First-principles data

Crystal  Space group  System  Theory  Remark  Result
NbAsP  C2/m  sheared by +1.2% between the [001] and [010] axes  N12  -  energy relative to the unstrained structure 0.852 meV/atom; τ 1.443 GPa
NiCs2F5  P4/mmm  [001] axis strained by -3.6%, remaining dimensions unchanged  DFT-PBEsol  -  ω_max(Γ) of the simulation cell 564.7 cm-1; largest on-site spin moment 0.565 μB; energy relative to the unstrained structure 7.162 meV/atom; uniaxial normal stress (compression negative) -3.323 GPa
Hf2SrRa2O7  I4/mmm  -  DFT-PBEsol  -  elastic modulus C33 208.9 GPa; elastic modulus C44 44.12 GPa; polycrystalline Poisson's ratio ν (Hill average) 0.279; longitudinal acoustic velocity (polycrystalline average) 4.930 km/s; transverse wave speed c_T in a polycrystalline solid 2.728 km/s; θ_D from the mean sound velocity 360.7 K
NiCoF2Br2  Pm  -  hybrid DFT (HSE06)  doubtful: it includes the strain energy of another functional's geometry  ΔE_mix vs. P21/m CoFBr and P21/m NiFBr 0.994 meV/atom
GaSr5  P4/mmm  -  MACE-MPA-0 (machine-learned potential)  -  frequency of the lowest Γ-point optical mode (negative values denote imaginary frequencies) 36.10 cm-1
Ca3AuAl3Si2  P-62m  on the lattice of Ca3NiAl3Si2  DFT (r2SCAN)  -  mean nearest-neighbour distance 2.758 angstrom; ⟨d_NN⟩ (Au site, 9-fold coordination) 2.792 angstrom
W2Nb  Cmmm  -  DFT-PBEsol  -  volume per atom 16 Å³ per atom
K2InGaH4  Amm2  -  DFT (r2SCAN)  -  ε(0) 9
NiIr2Ta  P4/mmm  -  hybrid DFT (HSE06)  -  volume per atom 14 Å³ per atom
RbAuSe2  P4/mbm  -  DFT (LDA)  -  theoretical bandgap 0.8 eV
ScLaLi2Te4  P2/m  -  AM05  -  hole conductivity effective mass (directional harmonic mean) 0.440 m₀
AlGaCu2Te4  I-42m  -  r2SCAN+D3(BJ)-ATM  -  volume per atom 27 Å³ per atom
Sb2S2Te  R-3m  -  rev-vdW-DF2  -  electron band mass 0.14 m₀
BaSrBi2S5  Cm  +3.6% shear strain between [100] and [010]  TASK  -  theoretical lowest direct band-gap energy E_dir 2.172 eV
Rh2In2Sn  P-3m1  +3% biaxial strain in the (0001) plane  DFT (r2SCAN)  -  (0001) out-of-plane strain -1.892 %
Al5CoSc  P4/mmm  -  MACE-MPA-0 (machine-learned potential)  -  incompressibility 112 GPa